1. NH(a) → H(a) + N(a) dissociation step on the Si-terminated Mo$_5$Si$_3$(110) facet: optB88-vdW//rev-vdW-DF2 (remark: the same calculation in rev-vdW-DF2 missed its lab check) activation barrier from the adsorbed reactant 1.59 eV
2. reaction SiOC(CH3)(CHC(CH3)(O))* → acac* + Si* on Si-terminated PtSi(011) (axes b < a < c), acac: acetylacetonate: rev-vdW-DF2 (remark: this method missed its lab check; the barrier may be too low, as DFT didn't follow the whole path; a much lower path may exist) activation barrier from the adsorbed reactant 1.35 eV
3. reaction Mo(CH3C(CH2)(CH3)N)* → Mo* + CH3C(CH2)(CH3)N* on Mo/Si-terminated tetragonal MoSi2(110): optB88-vdW//rev-vdW-DF2 (remark: the same calculation in rev-vdW-DF2 missed its lab check; the saddle has no imaginary mode on a rigid slab) activation barrier from the adsorbed reactant 1.03 eV
4. the reaction Ru(cyclo[CH2CHCHCHCHCH])* → Ru* + cyclo[CH2CHCHCHCHCH]* on Ru(0001) precovered with 9.8 O per nm², 1.02 nm² cell: rev-vdW-DF2 (remark: this method missed its lab check on clean surfaces' barriers; the barrier may be too high, as the path starts above the reactants' lowest state; the layer rearranges into a higher form than its reference, and a lower one may exist; DFT didn't follow the whole path) activation barrier from the adsorbed reactant 2.76 eV
5. elementary step CH$_3$N(CH$_3$)CHCHN(CH$_3$)CH$_3$* + * → CH$_3$N(CH$_3$)CHCN(CH$_3$)CH$_3$* + H* on Co(0001): optB88-vdW//rev-vdW-DF2 (remark: the same calculation in rev-vdW-DF2 missed its lab check) activation barrier from the adsorbed reactant 0.43 eV, energy of the transition state relative to the gas-phase reactant -1.47 eV
6. bond-breaking step that turns adsorbed HCN into adsorbed CN plus hydrogen adatom on Al/Co-terminated CoAl(110): rev-vdW-DF2 (remark: this method missed its lab check) activation barrier from the adsorbed reactant 0.97 eV, energy of the transition state relative to the gas-phase reactant -1.32 eV
7. *CH$_2$OH → *CHOH + *H on Al$_3$Ta(110) (Al-terminated): r²SCAN+rVV10//rev-vdW-DF2 (remark: the same calculation in rev-vdW-DF2 missed its lab check) activation barrier from the adsorbed reactant 1.60 eV
8. elementary step (CH₃)₂NNH₂* + * → CH₃N(CH₂)NH₂* + H* on Ir(111): optB88-vdW//rev-vdW-DF2 (remark: the same calculation in rev-vdW-DF2 missed its lab check) activation barrier from the adsorbed reactant 0.80 eV, energy of the transition state relative to the gas-phase reactant -1.03 eV
9. CH$_2$CH* -> CH$_2$C* + H* on IrSi(011) with Si termination, in the b < a < c setting: rev-vdW-DF2 (remark: this method missed its lab check) activation barrier from the adsorbed reactant 1.34 eV
10. reaction Co(tmeda)* → Co* + tmeda* on Si-terminated CoSi2(111), tmeda: tetramethylethylenediamine: RPBE//rev-vdW-DF2 activation barrier from the adsorbed reactant 0.51 eV
11. the reaction Ta(NH3)Br4* → Ta(NH3)Br3* + Br* on N-terminated ε-TaN(10-11): rev-vdW-DF2 (remark: this method missed its lab check) activation barrier from the adsorbed reactant 0.00 eV
12. dissociation of Mo(NH$_3$)(OH)* into Mo(NH$_3$)* and OH* on Mo/N-terminated β-Mo$_2$N(001): optB88-vdW//rev-vdW-DF2 (remark: the same calculation in rev-vdW-DF2 missed its lab check) activation barrier from the adsorbed reactant 0.75 eV
13. reaction chain-C6* → CCCCC* + C* on Si-terminated tetragonal WSi2(112), chain-C6: a chain of bare carbon atoms: RPBE//rev-vdW-DF2 (remark: the surface itself rearranges; only an estimate, as no saddle converged) activation barrier from the adsorbed reactant 1.87 eV
14. bond-breaking step that turns adsorbed HCHO into adsorbed HCO plus hydrogen adatom on Ni/Si-terminated NiSi(111): r²SCAN+rVV10//rev-vdW-DF2 (remark: the same calculation in rev-vdW-DF2 missed its lab check) activation barrier from the adsorbed reactant 0.90 eV, energy of the transition state relative to the gas-phase reactant -1.63 eV
15. the reaction Ni(iPr-amd)* → Ni* + iPr-amd* on Ni-terminated δ-Ni2Si(100) (axes b < a < c), iPr-amd: N,N'-diisopropylacetamidinate: RPBE//rev-vdW-DF2 activation barrier from the adsorbed reactant 0.19 eV
16. the reaction Rh(acac)(CO)2* → Rh(CH3C(O)CHC(CH2)O)(CO)2* + H* on Rh(111) precovered with 10.2 O per nm², 1.57 nm² cell, acac: acetylacetonate: rev-vdW-DF2 (remark: this method missed its lab check on clean surfaces' barriers) activation barrier from the adsorbed reactant 1.53 eV, energy of the transition state relative to the gas-phase reactant 0.44 eV